Q: What does DFT-r2SCAN give for Ba2AgZn4Ga3 [P-4m2]?
A: The real relative permittivity (n² − k²) at 633 nm is -6.2 and the imaginary permittivity ε″ at 633 nm is 21.

Q: What does DFT-r2SCAN give for Ag1 Pb1 Pr1 [P6₃mc]?
A: The real relative permittivity (n² − k²) at 633 nm is 2.7 and the imaginary permittivity ε″ at 633 nm is 27.

Task: estimate the DFT-r2SCAN result for Mo1 Sb4 Ti1 [Cm].
Answer: real relative permittivity (n² − k²) at 633 nm 15 and imaginary permittivity ε″ at 633 nm 23

Q: What does DFT-r2SCAN give for Ag4 Au1 Zn8 [Pmm2]?
A: The real relative permittivity (n² − k²) at 633 nm is -19 and the imaginary permittivity ε″ at 633 nm is 27.

Q: What does DFT-r2SCAN give for Au4 La3 Zn4 [Immm]?
A: The real relative permittivity (n² − k²) at 633 nm is -8.9 and the imaginary permittivity ε″ at 633 nm is 18.

Task: estimate the DFT-r2SCAN result for TaCu2Zn [P4/mmm].
Answer: real relative permittivity (n² − k²) at 633 nm -6.3 and imaginary permittivity ε″ at 633 nm 7.1

Task: estimate the r2SCAN+rVV10 result for Bi4 P1 Y5 [I4/m].
Answer: real relative permittivity (n² − k²) at 633 nm 9.3 and imaginary permittivity ε″ at 633 nm 12

Q: What does DFT-r2SCAN give for La1 Mg3 Sn2 [C2/m]?
A: The real relative permittivity (n² − k²) at 633 nm is 4.8 and the imaginary permittivity ε″ at 633 nm is 22.

Q: What does DFT-r2SCAN give for C1 Er5 Ge3 [P6₃/mcm]?
A: The real relative permittivity (n² − k²) at 633 nm is 6.7 and the imaginary permittivity ε″ at 633 nm is 13.

Q: What does DFT-r2SCAN give for SrPt3Ge2 [P63/mmc]?
A: The real relative permittivity (n² − k²) at 633 nm is -0.85 and the imaginary permittivity ε″ at 633 nm is 9.4.

Task: estimate the DFT-r2SCAN result for In4 Nb1 Ti5 [P4/mmm].
Answer: real relative permittivity (n² − k²) at 633 nm 0.67 and imaginary permittivity ε″ at 633 nm 22

Task: estimate the DFT-r2SCAN result for Al4 Ca1 Zr1 [F-43m].
Answer: real relative permittivity (n² − k²) at 633 nm 17 and imaginary permittivity ε″ at 633 nm 37

Task: estimate the DFT-r2SCAN result for Ba1 Ga9 Mn2 [P6/mmm].
Answer: real relative permittivity (n² − k²) at 633 nm 1.4 and imaginary permittivity ε″ at 633 nm 27

Task: estimate the DFT-r2SCAN result for Ge1 La5 Ni2 [I4/mcm].
Answer: real relative permittivity (n² − k²) at 633 nm -3.1 and imaginary permittivity ε″ at 633 nm 22

Q: What does DFT-r2SCAN give for Ba2AlGe2 [Ibam]?
A: The real relative permittivity (n² − k²) at 633 nm is 8.1 and the imaginary permittivity ε″ at 633 nm is 12.

Q: What does DFT-r2SCAN give for Fe1 Ir2 Ru1 [P4/mmm]?
A: The real relative permittivity (n² − k²) at 633 nm is -14 and the imaginary permittivity ε″ at 633 nm is 43.

Task: estimate the DFT-r2SCAN result for In1 La3 Rh8 [R3m].
Answer: real relative permittivity (n² − k²) at 633 nm -8.2 and imaginary permittivity ε″ at 633 nm 27

Task: estimate the r2SCAN+rVV10 result for Te3 Zr2 [C2/c].
Answer: real relative permittivity (n² − k²) at 633 nm 5.4 and imaginary permittivity ε″ at 633 nm 9.3

Task: estimate the DFT-r2SCAN result for Al1 Ga1 Pt4 Y2 [P-3m1].
Answer: real relative permittivity (n² − k²) at 633 nm -5.0 and imaginary permittivity ε″ at 633 nm 12

Q: What does DFT-r2SCAN give for Ga4 Ir3 La2 Pt1 [P-4m2]?
A: The real relative permittivity (n² − k²) at 633 nm is 1.0 and the imaginary permittivity ε″ at 633 nm is 16.

Task: estimate the DFT-r2SCAN result for In1 Rh4 Sn1 Zn2 [P4/mmm].
Answer: real relative permittivity (n² − k²) at 633 nm 2.8 and imaginary permittivity ε″ at 633 nm 21

Task: estimate the DFT-r2SCAN result for ScZrNiRu [Pmmm].
Answer: real relative permittivity (n² − k²) at 633 nm 3.1 and imaginary permittivity ε″ at 633 nm 17

Q: What does r2SCAN+rVV10 give for Ga2 Nb3 S6 [R32]?
A: The real relative permittivity (n² − k²) at 633 nm is 17 and the imaginary permittivity ε″ at 633 nm is 5.2.

Q: What does DFT-r2SCAN give for S1 Sb3 Ti5 [P6₃/mcm]?
A: The real relative permittivity (n² − k²) at 633 nm is 0.46 and the imaginary permittivity ε″ at 633 nm is 18.